When CaLaPdAg (F-43m) is calculated with DFT (r2SCAN), the real part of the dielectric constant at a wavelength of 633 nm is -0.11 and the imaginary part of the dielectric constant at a wavelength of 633 nm is 15.